Computed values

w-BN (space group P63mc), +2% biaxial strain in the (11-20) plane | PBEsol+D3(BJ) | lowest zone-center optical phonon frequency (negative if imaginary) 464.4 cm^-1 | mean electronic dielectric constant ε∞ 4.671; vs measured: unstrained BN (zincblende, F-43m): electronic permittivity 4.5
ClPW, atomically thin sheet, ε_biax = +1% in plane | DFT (PBE) | lowest zone-center optical phonon frequency (negative if imaginary) 195.3 cm^-1
cobalt zirconium silicide (Co2ZrSi2) (space group I4/mmm, No. 139) | DFT-LDA | lowest zone-center optical phonon frequency (negative if imaginary) 177.0 cm^-1
potassium scandium fluoride (KScF4) (space group I-4m2, No. 119) | PET-MAD-S 1.6 (machine-learned potential) | lowest zone-center optical phonon frequency (negative if imaginary) -159.6 cm^-1
ordered Si0.5Sn0.5 (space group Fmmm, No. 69), -3.6% biaxial strain in (010), no Poisson relaxation | DFT (PBEsol) | lowest zone-center optical phonon frequency (negative if imaginary) 32.35 cm^-1
AgSbSeTe (space group P3m1, No. 156), biaxial ε∥ = -2%, (0001) plane | MACE-MPA-0 (machine-learned potential) | lowest zone-center optical phonon frequency (negative if imaginary) 48.78 cm^-1
cadmium zinc telluride (Cd2ZnTe3) (space group Imm2, No. 44), biaxial ε∥ = -3%, (010) plane | PET-MAD-S 1.6 (machine-learned potential) | lowest zone-center optical phonon frequency (negative if imaginary) 36.69 cm^-1
ordered HgS0.5Te0.5 (space group P6_3mc, No. 186) | r2SCAN meta-GGA | lowest zone-center optical phonon frequency (negative if imaginary) 12.92 cm^-1
intermetallic MoRh (space group R-3m, No. 166) | DFT (PBEsol) | lowest zone-center optical phonon frequency (negative if imaginary) 117.2 cm^-1
WMoS2Se2 (space group P-6m2), +3% biaxial strain in the (0001) plane, other dimensions held | PBE+D3(BJ) | lowest zone-center optical phonon frequency (negative if imaginary) 27.15 cm^-1
lead iodide (PbI4) (space group P-43m, No. 215) | r²SCAN+D3(BJ) | lowest zone-center optical phonon frequency (negative if imaginary) 38.79 cm^-1
orthorhombic BaBr2 (space group Pnma, No. 62), 2 GPa | DFT (PBEsol) | lowest zone-center optical phonon frequency (negative if imaginary) 37.38 cm^-1 | mean electronic dielectric constant ε∞ 4.025 | orientationally averaged refractive index in the long-wavelength limit 2.006; vs measured: BaBr2 (orthorhombic, Pnma) at ambient pressure: refractive index 1.75 (at 589 nm)
2H-S2Sn, under uniaxial strain of +1% in the [1-100] direction | PBEsol+D3 | lowest zone-center optical phonon frequency (negative if imaginary) 203.1 cm^-1
LiAg2Al (space group P4/mmm) | MACE-MPA-0 (machine-learned potential) | lowest zone-center optical phonon frequency (negative if imaginary) 78.47 cm^-1
scandium tantalum oxide (ScTaO4) (space group Cmmm, No. 65) | DFT (PBE) | lowest zone-center optical phonon frequency (negative if imaginary) -53.89 cm^-1
zirconium nitride (Zr3N4) (space group I-43d, No. 220) | DFT-LDA | lowest zone-center optical phonon frequency (negative if imaginary) 46.43 cm^-1